{"compound": "amorphous InGaZnO4 of low density (5.24 g/cm³)", "system": "O atom (bonded to 1 In and 2 Ga; 3.43 Å from the defect) at an O vacancy holding two H (charge +2; as one H on metal and a hydroxyl; the missing O was bonded to 2 Ga and 1 Zn; nearest metals Ga at 1.8 Å, Zn at 2.0 Å, Ga at 2.7 Å, Zn at 3.1 Å and Zn at 3.6 Å)", "method": "DFT-r2SCAN", "remark": "not checked against measurements; a learned potential made the glass; without the cell's charged background, about 0.2 eV higher per unit of positive charge; with the core hole its sign may differ", "initial-state contribution to the O 1s binding energy shift from the average over O atoms in the defect-free film [eV]": 0.60, "initial-state ΔBE(O 1s) vs. the same atom without the defect [eV]": 0.12}
{"compound": "amorphous ternary oxide containing gallium and zinc in a mole ratio of 1 to 1", "system": "O atom (bonded to 1 Ga and 3 Zn; 2.77 Å from the defect) at an O vacancy (charge 0; the missing O was bonded to 1 Ga and 3 Zn; nearest metals Ga at 1.6 Å, Zn at 1.8 Å, Zn at 2.5 Å, Zn at 2.7 Å and Ga at 3.6 Å)", "method": "DFT-r2SCAN", "remark": "not checked against measurements; a learned potential made the glass; with the core hole its sign may differ", "initial-state contribution to the O 1s binding energy shift from the average over O atoms in the defect-free film [eV]": 0.21, "initial-state ΔBE(O 1s) vs. the same atom without the defect [eV]": 0.10}
{"compound": "amorphous ternary oxide containing indium and gallium in a mole ratio of 1 to 2", "system": "O atom (bonded to 2 In and 1 Ga; 3.67 Å from the defect) at interstitial H (charge -1; as a hydroxyl; nearest metals Ga at 2.5 Å, In at 2.6 Å, Ga at 2.6 Å, In at 2.8 Å and Ga at 2.9 Å)", "method": "DFT-r2SCAN", "remark": "not checked against measurements; a learned potential made the glass; metals trap two of the electrons, and in HSE06 such forms are almost never as stable as charge +1; includes a lasting rearrangement of the glass; without the cell's charged background, about 0.2 eV higher per unit of positive charge; with the core hole its sign may differ", "initial-state contribution to the O 1s binding energy shift from the average over O atoms in the defect-free film [eV]": -1.05, "initial-state ΔBE(O 1s) vs. the same atom without the defect [eV]": -0.38}
{"compound": "amorphous In-Ga-Zn oxide (In:Ga:Zn = 2:2:1)", "system": "O atom (bonded to 2 In and 1 Zn; 2.92 Å from the defect) at interstitial H (charge -1; as a hydroxyl; nearest metals Zn at 2.6 Å, In at 2.7 Å, In at 2.8 Å, In at 3.0 Å and Ga at 3.2 Å)", "method": "DFT-r2SCAN", "remark": "not checked against measurements; a learned potential made the glass; metals trap two of the electrons, and in HSE06 such forms are almost never as stable as charge +1; includes a lasting rearrangement of the glass; without the cell's charged background, about 0.2 eV higher per unit of positive charge; with the core hole its sign may differ", "initial-state contribution to the O 1s binding energy shift from the average over O atoms in the defect-free film [eV]": -0.42, "initial-state ΔBE(O 1s) vs. the same atom without the defect [eV]": -0.17}